| Formula | Symmetry | Case | Functional | Result | lab value |
|---|---|---|---|---|---|
| W2VS3Se3 | #8 | - | rVV10 | formation energy -0.71 eV per atom | - |
| CsRbOsO2F4 | #8 | (001) in-plane biaxial strain of +1.5% | SOGGA11 | calculated smallest direct gap 1.458 eV | - |
| ScHfCu4 | #123 | constrained to the ScHfAu4 lattice | LDA+SOC | density of states within about 0.2 eV of the Fermi level 0.474 states/eV per atom | - |
| In3SbSe2 | #139 | +1.6% uniaxial deformation along [110] | DFT-r2SCAN | volume 26.4 Å³ per atom | - |
| Ge2N2O | #36 | +1% uniaxial deformation along [010] | DFT-PBEsol | lowest optical phonon at the zone centre (negative if imaginary) 136.6 cm⁻¹; mean electronic relative permittivity 4.154; long-wavelength refractive index (mean over directions) 2.038 | Ge2N2O (phase not stated): refractive index = 1.8 (film, GeO2 layer nitrided by long ammonia anneal) |
| B7NP6 | #119 | - | DFT (LDA) | calculated band gap 0.47 eV | - |
| ZnTiO3 | #2 | - | DFT-r2SCAN | lowest optical phonon at the zone centre (negative if imaginary) 93.33 cm⁻¹; mean electronic relative permittivity 3.740; long-wavelength refractive index (mean over directions) 1.934 | - |
| Mg2OS | #122 | - | DFT-HSE06 | density 2.457 g/cm³; mean distance to the nearest neighbour 2.112 Å; lattice constant a 5.210 Å; lattice constant c 9.628 Å; mean distance from Mg to its 2 nearest neighbours 2.002 Å | - |